First-principles data

Crystal; Space group; Functional; Extinction ratio of the wire grid at 365 nm [dB]; Wire-grid transmittance T at λ = 365 nm [%]
Nb2TiC2; R-3m, No. 166; Meep, on r²SCAN; 32.9; 65
HoCo2Ge2; I4/mmm; Meep, on r²SCAN; 24.1; 66
Nd3KTe4; R-3m, No. 166; Meep, on r²SCAN+rVV10; 12.9; 74
MoF3; R-3c; Meep, on r²SCAN+U with the gap of HSE06; 0.0; 96
CaPd6Sb4; P-6m2; Meep, on r²SCAN; 22.1; 65
MnCu3; Pm-3m; Meep, on r²SCAN; 25.1; 70
Heusler Cu2TiIn; Fm-3m; Meep, on r²SCAN; 40.9; 60
VSnO4; P-42_1m, No. 113; Meep, on r²SCAN+U with the gap of HSE06; 2.3; 92
La5Si3O; I4/mcm, No. 140; Meep, on r²SCAN; 23.4; 65
SnCrAgSe2S2; Imm2, No. 44; Meep, on r²SCAN with the gap of HSE06; 21.0; 70
CrTaB4; P6/mmm, No. 191; Meep, on r²SCAN; 28.0; 65
As2TeSe5; Cmcm, No. 63; Meep, on r²SCAN+D4 with the gap of HSE06; 25.1; 65